Computed values

| compound | symmetry | theory | result |
|---|---|---|---|
| GaO3Rh | Cmc2_1, No. 36 | HSE | computed electronic band gap 3.28 eV |
| CaGdPt2 | P4/mmm, No. 123 | r²SCAN | average QTAIM charge of Ca 1.38 e; average QTAIM charge of Gd 1.60 e; average QTAIM charge of Pt -1.49 e |